Within r²SCAN+rVV10//rev-vdW-DF2, the reaction Hf(N(CH3)2)2(Cp)* → Hf(N(CH3)2)(Cp)* + N(CH3)2* on Hf/N-terminated HfN(100) (remark: this method puts whole depositions too far uphill) is found to have a ΔE<sub>rxn</sub> (species adsorbed separately) of -0.01 eV. the transition state of the gas-phase ligand exchange Ir(Me-amd)(CO)2 + AlH3 → IrH(CO)2 + AlH2(Me-amd) (singlet path, step 1 of 2; Me-amd: N,N'-dimethylacetamidinate) was studied in ωB97X-D3(BJ), where its imaginary frequency ν‡ (absolute value) equals 51 cm-1, its length of the extra iridium-aluminum bond connecting the two reaction partners equals 2.75 Å, its MBO of the extra Ir–Al bond between the two reactants equals 0.19 and its Hirshfeld charge of the first reactant fragment equals 0.18 e. N<sub>2</sub>(ads) on NH-precovered Mo(321) with a NH areal density of 12.6 × 10^14 cm⁻² (lateral cell area: 1.11 nm²) was studied in rev-vdW-DF2, where its closest N(ads)–Mo(surf) contact equals 2.06 Å and its adsorbate N–N bond length equals 1.13 Å. Within hybrid DFT (HSE06), S on C's site next to Si on C's site in C (space group Fd-3m) (charge -1, spin 1/2, about Cs symmetry, nucleus: C with 4 C at 1.53 to 1.59 Å, 4.55 Å from the atom with the most spin) is found to have a ¹³C Fermi contact term a of 54.4 MHz, an anisotropic ¹³C HFC A<sub>aniso</sub> (A∥ = A<sub>iso</sub> + 2A_aniso) of -0.34 MHz, a Voronoi atomic spin population ρ of 0.017 electrons, a s-orbital spin population in the atom's PAW sphere of 0.007 electrons and a p-projected spin magnetization within the atom's PAW sphere of 0.001 electrons.